Compound; Case; Theory; Remark; Result
amorphous SiO₂ with an areal fluorine density of 4.1 atoms/nm²; "etch step (*O)2SiF2 + HF(g) → (*O)SiF3 + *OH (HF breaking the Si-O back bond; once the site has reacted with 1 HF), at the Si that starts bonded to F at 1.56, F at 1.57, O at 1.60 and O at 1.60 Å, whose 1.60 Å bond breaks, 1.45 nm² cell"; r2SCAN+rVV10; "one patch of a glass that a learned potential made; one site of one small amorphous model; the surface is metastable, as it has a lower form; charges from the smooth valence density"; "Bader charge of the reacting O atom at the transition state -1.56 e; Bader charge of the reacting Si atom at the transition state 3.28 e; Bader charge of the reacting F atom at the transition state -0.78 e; Bader charge of the reacting H atom at the transition state 0.70 e"
hydroxylated monoclinic HfO₂(-111) surface bearing 2.3 terminal OH and 2.3 bridging OH per nm²; reaction O-H* + ZnCl2 → O-ZnCl* + HCl (first ligand exchange), 1.31 nm² cell; r2SCAN+rVV10; charges from the smooth valence density; "Bader charge of the reacting O atom at the transition state -1.20 e; Bader charge of the reacting H atom at the transition state 0.40 e; Bader charge of the reacting Zn atom at the transition state 1.21 e; Bader charge of the reacting Cl atom at the transition state -0.38 e"